DFT results

compound & symmetry & case & theory & remark & adsorption energy per H atom (against ½ H2, negative if bound, without zero-point energy) [eV] \\
\hline
RuAl (ruthenium aluminide) & Pm$\bar{3}$m, #221 & freestanding 0.75 nm thick membrane with (100) surface orientation, made, 5 atomic layers, both faces Al-terminated, with 5.6 H atoms/nm² adsorbed in an ordered layer on the top face & PBEsol on rescaled r2SCAN geometries & not checked against measurements & -0.07 \\
W & Im-3m & free-standing 0.67 nm thick (110) film, 3 atomic layers, with 7 H atoms/nm² adsorbed in an ordered layer on the top face & RPBE on rescaled r2SCAN geometries & not checked against measurements & -0.67 \\
Rh (rhodium) & Fm$\bar{3}$m, #225 & freestanding 1.76 nm thick membrane with (111) surface orientation, made, 8 atomic layers, with 8 H atoms/nm² adsorbed in an ordered layer on the top face & PBEsol on rescaled r2SCAN geometries & not checked against measurements; for the clean film: the relaxation wasn't fully converged & -0.72 \\
NbAs (niobium arsenide) & I4$_1$md, #109 & freestanding 1.77 nm thick membrane with (001) surface orientation, made, 12 atomic layers, unlike faces with the top one Nb-terminated, with 8.3 H atoms/nm² adsorbed in an ordered layer on the top face & RPBE on rescaled r2SCAN geometries & not checked against measurements & -0.58 \\